## TaW2Mo in Imm2
r2SCAN results
absorptive part of the interband relative permittivity at 3 eV: 22
absorptive part of the interband relative permittivity at 5 eV: 20

## BaPdCuSn₂ in P4/nmm, no. 129
r2SCAN results
absorptive part of the interband relative permittivity at 3 eV: 6.7
absorptive part of the interband relative permittivity at 5 eV: 6.3